{"formula": "Mn3Sn", "case": "(0001) film, about 8 Å thick", "xc": "GGA-PBEsol", "vacuum work function [eV]": 4.52}
{"formula": "TiMoN2", "sg": "P-6m2", "case": "(11-20) surface, 4.3 Å film", "xc": "LDA", "remark": "doubtful: it includes the strain energy of another functional's geometry", "surface energy [J m-2]": 3.34}
{"formula": "Al3N2As", "sg": "Cm, #8", "case": "Ge_{As}, site fraction 1/5", "xc": "GGA-PBE", "cell length a [Å]": 5.850, "length of lattice vector b [Å]": 10.42, "lattice constant c [Å]": 3.220, "⟨d_NN⟩ (dopant site, 4-fold coordination) [Å]": 2.474, "relative change in volume per atom [%]": -0.508}
{"formula": "CoMnGe2", "sg": "C2/m, #12", "case": "(100) surface, 5.5 Å thick layer", "xc": "LDA", "density of electronic states g(E) within roughly 0.2 eV on either side of the Fermi level [states/eV per atom]": 0.773, "spin polarization near E_F [%]": -32.87, "largest single-site spin moment (m_max) [μB]": 2.917}
{"formula": "TiO2", "sg": "Pnma", "case": "(010) surface, 9.4 Å film", "lab value": "TiO2 (phase not stated): ionisation energy 7.3 eV", "xc": "HSE", "E_vac − E_VBM [eV]": 8.39}
{"formula": "Nb3CN2", "sg": "Immm", "case": "(001) surface, 18.8 Å film", "xc": "GGA-PBEsol", "mean distance to the closest neighbouring atom [Å]": 2.149, "slab thickness between the outermost nuclei [Å]": 17.16, "closest atom–atom distance [Å]": 2.051}
{"formula": "Li2AsPSe4", "sg": "Cm, #8", "xc": "PET-OMat-S (machine-learned potential)", "alloy formation enthalpy from the C2/m parent compounds LiAsSe2 and LiPSe2 [meV atom⁻¹]": 7.640}
{"formula": "BCT-ZnO", "case": "P_{O}, +3% (001) epitaxial strain, dopant fraction 1/16", "xc": "GGA-PBEsol", "cell length a [Å]": 5.693, "lattice constant c [Å]": 3.206, "⟨d_NN⟩ (dopant site, 4-fold coordination) [Å]": 2.254, "relative change in volume per atom [%]": 2.236}
{"formula": "PtSSe", "case": "neutral S-on-Pt antisite in a sheet, 36-atom cell", "xc": "GGA-PBEsol", "thickness d from the bottommost to the topmost atom [Å]": 2.674, "average outward displacement of the defect's nearest neighbors [Å]": 0.055, "displacement d_max of the most displaced host atom [Å]": 0.201}
{"formula": "SnLi2N2", "sg": "P-3m1, #164", "case": "(10-11) surface, 7.6 Å thick layer", "xc": "GGA-PBE", "mean distance to the closest neighbouring atom [Å]": 2.118, "slab thickness between the outermost nuclei [Å]": 6.871, "closest atom–atom distance [Å]": 2.086}
{"formula": "ordered Mo0.5W0.5O3", "sg": "P4mm, #99", "xc": "PET-OMat-S (machine-learned potential)", "remark": "doubtful: the cell and its end members may not have kept one structure", "alloy formation enthalpy from the P4/nmm parent compounds WO3 and MoO3 [meV atom⁻¹]": 8.372}
{"formula": "GaAl2N3", "sg": "Imm2", "case": "(010) surface, 14.1 Å film", "xc": "MACE-MPA-0+D3(BJ) (machine-learned potential)", "surface energy [J m-2]": 2.59}